Computed values

CCN* → C2* + N* step on the Si-terminated RhSi(011) slab (MnP prototype, axes b < a < c) by RPBE//rev-vdW-DF2 → activation energy from the adsorbed reactant 2.59 eV
rock salt ZnO with Mg on 8.33% of the cation sites, stress-free, one quasi-random Zn44Mg4O48 cell by HSE06 on r2SCAN+rVV10 geometries (remark: this method missed its lab check) → calculated energy gap (counting any defect levels) 3.01 eV
wurtzite-structure AlN with 33.3% of its cation sites occupied by Gd, fully relaxed, single Al32Gd16N48 SQS by GGA-PBEsol (remark: the same calculation in r2SCAN+rVV10 missed its lab check) → thickness-extensional coupling factor squared, k_t² 11.7 %
the aqueous oxidation of the Si-Si bond of Si(SiH3)(OH)2-SiH3 (a cluster model of silicon) by H2O2, 3 further explicit waters, etchant at 1 mol/L, an alternative to the lowest path found, multistep oxidation by ωB97M-V/SMD//B3LYP-D4 (remark: this method missed its lab check) → maximum Gibbs energy rise from the reactants or any minimum to a later transition state at 25 °C 96.7 kJ/mol